Computed values

Within HSE06, Na₂O₃Sn₂ (R32, no. 155) is found to have a formation energy per atom of -1.37 eV per atom.